Calculated properties

According to BLYP, half-Heusler titanium nickel tin has an elastic constant C33 of 190 GPa, an elastic constant C44 of 58.0 GPa and an elastic constant C66 of 58.0 GPa.
At the r²SCAN level, rock salt cerium monosulfide shows an elastic constant C33 of 200 GPa, an elastic constant C44 of 26.5 GPa and an elastic constant C66 of 26.5 GPa.